According to ωB97M-V//ωB97X-D3(BJ), the gas-phase reaction MoH2Cp2 + Si(CH3)(OSiH3)3 → MoH2(CH3)Cp + Si(OSiH3)3(cyclo[CHCHCHCHCH]) (second reactant: a molecular model of a methyl; surface modeled: a low-k organosilicate) (remark: not checked against measurements) has a reaction enthalpy at 298 K of 301.3 kJ/mol, a Gibbs energy of reaction at 100 °C and 1 bar of 285.9 kJ/mol, a Gibbs energy of reaction at 200 °C and 1 bar of 281.7 kJ/mol, a Gibbs energy of reaction at 300 °C and 1 bar of 277.3 kJ/mol and a Gibbs energy of reaction at 400 °C and 1 bar of 272.8 kJ/mol.
According to CCSD(T)//ωB97X-D3(BJ), the homogeneous gas-phase protolytic reaction between GeClI3 and HI producing GeI4 and HCl has a reaction enthalpy at 298 K of -14.3 kJ/mol.
According to ωB97M-V//ωB97X-D3(BJ), the gas-phase ligand exchange Si(OCH3)4 + AlCl3 → SiCl(OCH3)3 + Al(CH3O)Cl2 (remark: not checked against measurements) has a reaction enthalpy at 298 K of 25.3 kJ/mol, a Gibbs energy of reaction at 100 °C and 1 bar of 18.6 kJ/mol, a Gibbs energy of reaction at 200 °C and 1 bar of 16.6 kJ/mol, a Gibbs energy of reaction at 300 °C and 1 bar of 14.5 kJ/mol and a Gibbs energy of reaction at 400 °C and 1 bar of 12.4 kJ/mol.
At the CCSD(T)//ωB97X-D3(BJ) level, gas-phase ligand exchange between WH2(O)Cl2 and BH3 to form WH3(O)Cl and BH2Cl (remark: not checked against measurements) shows a reaction enthalpy at 298 K of 1.9 kJ/mol.
At the r2SCAN-D4//ωB97X-D3(BJ) level, the formation of Al(CH3)2 and HBr from AlH(CH3)2 and a free Br atom via gas-phase abstraction shows a reaction enthalpy at 298 K of -24.1 kJ/mol.
At the r2SCAN-D4//ωB97X-D3(BJ) level, the homogeneous gas-phase protolytic reaction between Ti(CH3O)F3 and CH3OH producing Ti(CH3O)2F2 and HF (remark: the same calculation in ωB97M-V missed its lab check on transition metals' reaction enthalpies) shows a reaction enthalpy at 298 K of 33.2 kJ/mol.
At the PW6B95-D3(BJ)//ωB97X-D3(BJ) level, the homogeneous gas-phase protolytic reaction between SiHCl3 and PH3 producing PH2SiCl3 and H2 shows a reaction enthalpy at 298 K of -12.9 kJ/mol.
At the ωB97M-V//ωB97X-D3(BJ) level, the homogeneous gas-phase protolytic reaction between W(CH3)5F and HF producing W(CH3)4F2 and CH4 (remark: this method missed its lab check on transition metals' reaction enthalpies) shows a reaction enthalpy at 298 K of -156.5 kJ/mol, a Gibbs energy of reaction at 100 °C and 1 bar of -153.6 kJ/mol, a Gibbs energy of reaction at 200 °C and 1 bar of -152.5 kJ/mol, a Gibbs energy of reaction at 300 °C and 1 bar of -151.1 kJ/mol and a Gibbs energy of reaction at 400 °C and 1 bar of -149.6 kJ/mol.
According to ωB97M-V//ωB97X-D3(BJ), the formation of Ga(CH2)(CH3)2 and OH from Ga(CH3)3 and a free O atom via gas-phase abstraction has a reaction enthalpy at 298 K of -14.6 kJ/mol, a Gibbs energy of reaction at 100 °C and 1 bar of -26.1 kJ/mol, a Gibbs energy of reaction at 200 °C and 1 bar of -29.8 kJ/mol, a Gibbs energy of reaction at 300 °C and 1 bar of -33.6 kJ/mol and a Gibbs energy of reaction at 400 °C and 1 bar of -37.5 kJ/mol.
According to ωB97M-V//ωB97X-D3(BJ), the homogeneous gas-phase protolytic reaction between AlH(CH3)2 and CH3CH2OH producing AlH(CH3CH2O)(CH3) and CH4 has a reaction enthalpy at 298 K of -145.4 kJ/mol, a Gibbs energy of reaction at 100 °C and 1 bar of -134.5 kJ/mol, a Gibbs energy of reaction at 200 °C and 1 bar of -131.0 kJ/mol, a Gibbs energy of reaction at 300 °C and 1 bar of -127.4 kJ/mol and a Gibbs energy of reaction at 400 °C and 1 bar of -123.6 kJ/mol.
According to ωB97M-V//ωB97X-D3(BJ), the gas-phase reaction HfCpCl3 + B(OH)(OSiH3)2 → Hf(OB(OSiH3)2)Cl3 + CpH (second reactant: a molecular model of boron's hydroxyl; surface modeled: silica) (remark: not checked against measurements; the new group bends back onto the metal, which a surface may not allow) has a reaction enthalpy at 298 K of 18.2 kJ/mol, a Gibbs energy of reaction at 100 °C and 1 bar of 20.2 kJ/mol, a Gibbs energy of reaction at 200 °C and 1 bar of 21.6 kJ/mol, a Gibbs energy of reaction at 300 °C and 1 bar of 23.2 kJ/mol and a Gibbs energy of reaction at 400 °C and 1 bar of 25.0 kJ/mol.
According to ωB97M-V//ωB97X-D3(BJ), the homogeneous gas-phase protolytic reaction between Sc(NH2)2Cl and NH3 producing Sc(NH2)3 and HCl (remark: this method missed its lab check on transition metals' reaction enthalpies) has a reaction enthalpy at 298 K of 121.5 kJ/mol, a Gibbs energy of reaction at 100 °C and 1 bar of 124.4 kJ/mol, a Gibbs energy of reaction at 200 °C and 1 bar of 124.6 kJ/mol, a Gibbs energy of reaction at 300 °C and 1 bar of 124.6 kJ/mol and a Gibbs energy of reaction at 400 °C and 1 bar of 124.3 kJ/mol.